Calculated properties

formula; case; functional; remark; result
amorphous InGaZnO4; "Ga atom (bonded to 4 O; 3.00 Å from the defect) at an O vacancy holding one H (charge +1; as H on metal; the missing O was bonded to 2 Ga and 1 Zn; nearest metals Ga at 1.9 Å, Zn at 2.4 Å, Ga at 2.9 Å, Ga at 3.0 Å and In at 3.5 Å)"; r2SCAN meta-GGA; "such values missed their lab check; a learned potential made the glass"; "⁷¹Ga quadrupolar coupling constant C_Q 13.3 MHz; electric field gradient asymmetry parameter 0.42"
non-crystalline Ga-Zn oxide of metal composition Ga:Zn = 2:1; Ga atom (bonded to 4 O at 1.82 to 1.86 Å) (the lower in coupling of 2 such), defect-free, quenched sample 1; HSE06 on r2SCAN geometries; "such values missed their lab check; a learned potential made the glass"; ⁷¹Ga quadrupolar coupling constant C_Q -6.3 MHz
amorphous indium gallium zinc oxide with an atomic ratio of In:Ga:Zn = 1:3:2; "Ga atom (bonded to 4 O; 3.50 Å from the defect) at an O vacancy (charge +2; the missing O was bonded to 1 In and 2 Ga; nearest metals Ga at 2.2 Å, In at 2.6 Å, Ga at 3.0 Å, Zn at 3.4 Å and In at 3.5 Å)"; HSE06 on r2SCAN geometries; "such values missed their lab check; a learned potential made the glass; includes a lasting rearrangement of the glass"; ⁷¹Ga quadrupolar coupling constant C_Q 15.6 MHz
amorphous In-Ga-Zn oxide (In:Ga:Zn = 2:1:3); "Ga atom (bonded to 4 O; 3.68 Å from the defect) at interstitial H (charge -1; as a hydroxyl; nearest metals Zn at 2.4 Å, Zn at 2.6 Å, In at 2.7 Å, In at 2.7 Å and Zn at 2.8 Å)"; HSE06 on r2SCAN geometries; "such values missed their lab check; a learned potential made the glass; it may ionize in a larger cell; metals trap two of the electrons, and in HSE06 such forms are almost never as stable as charge +1; includes a lasting rearrangement of the glass"; ⁷¹Ga quadrupolar coupling constant C_Q 21.2 MHz
non-crystalline Ga-Zn oxide of metal composition Ga:Zn = 5:1; Ga atom (bonded to 4 O at 1.82 to 1.89 Å), defect-free, quenched sample 2; r2SCAN with semicore states; "such values missed their lab check; a learned potential made the glass; the sign means little, as η is near 1"; ⁷¹Ga quadrupolar coupling constant C_Q -10.0 MHz
glassy Ga₂O₃; Ga atom (bonded to 4 O at 1.83 to 1.89 Å) (the higher in coupling of 2 such), defect-free, quenched sample 2; r2SCAN with semicore states; "such values missed their lab check; a learned potential made the glass"; ⁷¹Ga quadrupolar coupling constant C_Q 19.8 MHz
amorphous indium gallium zinc oxide with an atomic ratio of In:Ga:Zn = 2:1:1; "Ga atom (bonded to 5 O; to 4 O without the defect; 2.39 Å from the defect) at interstitial H (charge -1; as a hydroxyl; nearest metals Ga at 2.4 Å, Zn at 2.6 Å, Ga at 2.6 Å, Ga at 2.6 Å and In at 2.9 Å)"; LAK on r2SCAN geometries; "such values missed their lab check; a learned potential made the glass; the structure isn't a minimum in HSE06; metals trap two of the electrons, and in HSE06 such forms are almost never as stable as charge +1; includes a lasting rearrangement of the glass"; ⁷¹Ga quadrupolar coupling constant C_Q 22.4 MHz